Calculated properties

PW6B95-D3(BJ)//ωB97X-D3(BJ) predicts that the protonolysis reaction TaI5 + (CH3)3CNH2 → Ta((CH3)3CNH)I4 + HI in the gas phase (remark: the same calculation in ωB97M-V missed its lab check on transition metals' reaction enthalpies) has a reaction enthalpy at 298 K of 7.4 kJ/mol.

CCSD(T)//ωB97X-D3(BJ) gives the gas-phase ligand exchange CoCl2 + Zn(C2H5)2 → Co(C2H5)Cl + Zn(C2H5)Cl (remark: not checked against measurements) a reaction enthalpy at 298 K of 5.6 kJ/mol.

PW6B95-D3(BJ)//ωB97X-D3(BJ) predicts that the gas-phase ligand exchange MoCp2Cl2 + Si2H6 → MoHCp2Cl + SiH3SiH2Cl (remark: not checked against measurements) has a reaction enthalpy at 298 K of -34.1 kJ/mol.

CCSD(T)//ωB97X-D3(BJ) predicts that the gas-phase silylation WOF4 + SiH2Cl2 → WO(SiHCl2)F3 + HF (remark: not checked against measurements) has a reaction enthalpy at 298 K of 127.5 kJ/mol.

ωB97M-V//ωB97X-D3(BJ) predicts that the gas-phase protolysis Ir(cod)Cp + HCl → Ir(cod)Cl + CpH (cod: 1,5-cyclooctadiene) (remark: this method missed its lab check on transition metals' reaction enthalpies) has a reaction enthalpy at 298 K of 110.4 kJ/mol, a Gibbs energy of reaction at 100 °C and 1 bar of 93.4 kJ/mol, a Gibbs energy of reaction at 200 °C and 1 bar of 89.0 kJ/mol, a Gibbs energy of reaction at 300 °C and 1 bar of 84.7 kJ/mol and a Gibbs energy of reaction at 400 °C and 1 bar of 80.5 kJ/mol.

PBE0-D3(BJ)//ωB97X-D3(BJ) gives the metathesis reaction MoH(O)2Cl + AlH3 → MoH2(O)2 + AlH2Cl in the gas phase (remark: not checked against measurements) a reaction enthalpy at 298 K of -10.3 kJ/mol.

PBE0-D3(BJ)//ωB97X-D3(BJ) predicts that the gas-phase protolysis Cu(hfac)(cod) + HCl → Cu(cod)Cl + Hhfac (Hhfac: hexafluoroacetylacetone (enol), cod: 1,5-cyclooctadiene, hfac: hexafluoroacetylacetonate) (remark: the same calculation in ωB97M-V missed its lab check on transition metals' reaction enthalpies) has a reaction enthalpy at 298 K of 16.8 kJ/mol.

PW6B95-D3(BJ)//ωB97X-D3(BJ) gives the gas-phase reaction Hf(MeCp)2(CH3)2 + Si(OH)(NH2)3 → Hf(OSi(NH2)3)(MeCp)2(CH3) + CH4 (second reactant: a molecular model of a silanol on nitride; surface modeled: silicon nitride) (remark: not checked against measurements) a reaction enthalpy at 298 K of -202.7 kJ/mol.

PW6B95-D3(BJ)//ωB97X-D3(BJ) gives the gas-phase protolysis MoClF3 + HF → MoF4 + HCl (remark: the same calculation in ωB97M-V missed its lab check on transition metals' reaction enthalpies) a reaction enthalpy at 298 K of 17.4 kJ/mol.

CCSD(T)//ωB97X-D3(BJ) predicts that the metathesis reaction GaH2(CH3) + SiH4 → GaH3 + SiH3CH3 in the gas phase (remark: not checked against measurements) has a reaction enthalpy at 298 K of -3.2 kJ/mol.

PBE0-D3(BJ)//ωB97X-D3(BJ) predicts that the homogeneous gas-phase protolytic reaction between TaH3F2 and H2 producing TaH4F and HF (remark: the same calculation in ωB97M-V missed its lab check on transition metals' reaction enthalpies) has a reaction enthalpy at 298 K of 217.2 kJ/mol.

r²SCAN-D4//ωB97X-D3(BJ) gives the homogeneous gas-phase protolytic reaction between MoH(O)2I and H2 producing MoH2(O)2 and HI (remark: the same calculation in ωB97M-V missed its lab check on transition metals' reaction enthalpies) a reaction enthalpy at 298 K of 147.6 kJ/mol.

PBE0-D3(BJ)//ωB97X-D3(BJ) predicts that the homogeneous gas-phase protolytic reaction between Rh(CH2CHCH2)3 and HBr producing Rh(CH2CHCH2)2Br and CH3CHCH2 (remark: the same calculation in ωB97M-V missed its lab check on transition metals' reaction enthalpies) has a reaction enthalpy at 298 K of -66.0 kJ/mol.

r²SCAN-D4//ωB97X-D3(BJ) gives the gas-phase abstraction Mo((CH3)3CN)2Cl2 + H → Mo(CH3C(CH2)(CH3)N)((CH3)3CN)Cl2 + H2 (remark: the same calculation in ωB97M-V missed its lab check on transition metals' reaction enthalpies; a species has a lower, rearranged form) a reaction enthalpy at 298 K of -21.3 kJ/mol.

PW6B95-D3(BJ)//ωB97X-D3(BJ) gives the gas-phase abstraction BBr3 + GeH3 → BBr2 + GeH3Br a reaction enthalpy at 298 K of 60.6 kJ/mol.

PW6B95-D3(BJ)//ωB97X-D3(BJ) gives the gas-phase OA reaction Ir(hfac)(CO) + H2O ⟶ IrH(hfac)(OH)(CO) (hfac: hexafluoroacetylacetonate) (remark: the same calculation in ωB97M-V missed its lab check on transition metals' reaction enthalpies) a reaction enthalpy at 298 K of -109.4 kJ/mol.

ωB97M-V//ωB97X-D3(BJ) gives the homogeneous gas-phase protolytic reaction between TaH(CH3)2Cl2 and H2 producing TaH2(CH3)Cl2 and CH4 (remark: this method missed its lab check on transition metals' reaction enthalpies) a reaction enthalpy at 298 K of -9.3 kJ/mol, a Gibbs energy of reaction at 100 °C and 1 bar of -16.0 kJ/mol, a Gibbs energy of reaction at 200 °C and 1 bar of -17.3 kJ/mol, a Gibbs energy of reaction at 300 °C and 1 bar of -18.2 kJ/mol and a Gibbs energy of reaction at 400 °C and 1 bar of -18.8 kJ/mol.

PW6B95-D3(BJ)//ωB97X-D3(BJ) predicts that the gas-phase reaction Hf(MeCp)2(CH3)2 + cyclo[OSiH2OSiH2] → Hf(OSiH2OSiH2(cyclo[C(CH3)CHCHCHCH]))(MeCp)(CH3)2 (second reactant: a molecular model of a siloxane ring of two Si; surface modeled: silica) (remark: not checked against measurements) has a reaction enthalpy at 298 K of -40.2 kJ/mol.

PBE0-D3(BJ)//ωB97X-D3(BJ) predicts that the gas-phase reaction MoH2Cp2 + Si(NH2)4 → MoH(NHSi(NH2)3)Cp2 + H2 (second reactant: a molecular model of an amino group; surface modeled: silicon nitride) (remark: not checked against measurements) has a reaction enthalpy at 298 K of 60.4 kJ/mol.

PBE0-D3(BJ)//ωB97X-D3(BJ) predicts that the oxo-transfer reaction RuH2(PF3)3 + N2O → RuH2(O)(PF3)3 + N2 in the gas phase (remark: the same calculation in ωB97M-V missed its lab check on transition metals' reaction enthalpies; a species has a lower, rearranged form; a species is a high-lying triplet, not what would really form) has a reaction enthalpy at 298 K of -27.1 kJ/mol.

PBE0-D3(BJ)//ωB97X-D3(BJ) gives the gas-phase protolysis PtH(CH3)2Cp + H2 → PtH2(CH3)Cp + CH4 (remark: the same calculation in ωB97M-V missed its lab check on transition metals' reaction enthalpies) a reaction enthalpy at 298 K of -79.6 kJ/mol.

CCSD(T)//ωB97X-D3(BJ) predicts that the gas-phase oxidative addition Rh(MeCp) + HBr → RhH(MeCp)Br (remark: the same calculation in ωB97M-V missed its lab check on transition metals' reaction enthalpies) has a reaction enthalpy at 298 K of -247.0 kJ/mol.

PW6B95-D3(BJ)//ωB97X-D3(BJ) gives the gas-phase protolysis Sc(NH2)Cl2 + NH3 → Sc(NH2)2Cl + HCl (remark: the same calculation in ωB97M-V missed its lab check on transition metals' reaction enthalpies) a reaction enthalpy at 298 K of 109.6 kJ/mol.

PBE0-D3(BJ)//ωB97X-D3(BJ) gives the formation of MoH(C6H6)I(CO)2 from Mo(C6H6)(CO)2 and HI by gas-phase oxidative addition (remark: the same calculation in ωB97M-V missed its lab check on transition metals' reaction enthalpies; the path may end in a higher isomer of the product) a reaction enthalpy at 298 K of -188.1 kJ/mol.

PBE0-D3(BJ)//ωB97X-D3(BJ) gives the gas-phase protolysis Sc(acac)3 + HI → Sc(acac)2I + Hacac (Hacac: acetylacetone (enol), acac: acetylacetonate) (remark: the same calculation in ωB97M-V missed its lab check on transition metals' reaction enthalpies) a reaction enthalpy at 298 K of 23.0 kJ/mol.

r²SCAN-D4//ωB97X-D3(BJ) gives the gas-phase ligand exchange WH(CH3)5 + SiH4 → WH2(CH3)4 + SiH3CH3 (remark: not checked against measurements) a reaction enthalpy at 298 K of -48.5 kJ/mol.

PBE0-D3(BJ)//ωB97X-D3(BJ) gives the metathesis reaction CuI + SiH2Cl2 → CuH + SiHCl2I in the gas phase (remark: not checked against measurements) a reaction enthalpy at 298 K of 84.6 kJ/mol.

ωB97M-V//ωB97X-D3(BJ) gives the metathesis reaction HfF4 + GeH4 → HfHF3 + GeH3F in the gas phase (remark: not checked against measurements) a reaction enthalpy at 298 K of 158.0 kJ/mol, a Gibbs energy of reaction at 100 °C and 1 bar of 148.5 kJ/mol, a Gibbs energy of reaction at 200 °C and 1 bar of 146.0 kJ/mol, a Gibbs energy of reaction at 300 °C and 1 bar of 143.4 kJ/mol and a Gibbs energy of reaction at 400 °C and 1 bar of 140.8 kJ/mol.

ωB97M-V//ωB97X-D3(BJ) predicts that the gas-phase protolysis B(CH3)2(OCH3) + CH3OH → B(CH3)(OCH3)2 + CH4 has a reaction enthalpy at 298 K of -136.3 kJ/mol, a Gibbs energy of reaction at 100 °C and 1 bar of -124.8 kJ/mol, a Gibbs energy of reaction at 200 °C and 1 bar of -121.6 kJ/mol, a Gibbs energy of reaction at 300 °C and 1 bar of -118.4 kJ/mol and a Gibbs energy of reaction at 400 °C and 1 bar of -115.1 kJ/mol.

r²SCAN-D4//ωB97X-D3(BJ) predicts that the gas-phase ligand exchange InF3 + Si(CH3)3(N(CH3)2) → In(N(CH3)2)F2 + SiF(CH3)3 (remark: not checked against measurements) has a reaction enthalpy at 298 K of -69.5 kJ/mol.

CCSD(T)//ωB97X-D3(BJ) gives the metathesis reaction PtCl2(CO)2 + Al(C2H5)3 → Pt(C2H5)Cl(CO)2 + Al(C2H5)2Cl in the gas phase (remark: not checked against measurements) a reaction enthalpy at 298 K of -131.8 kJ/mol.

r²SCAN-D4//ωB97X-D3(BJ) gives the gas-phase oxidative addition NbCp(CO)3 + NH3 → NbH(NH2)Cp(CO)3 (remark: the same calculation in ωB97M-V missed its lab check on transition metals' reaction enthalpies) a reaction enthalpy at 298 K of -23.6 kJ/mol.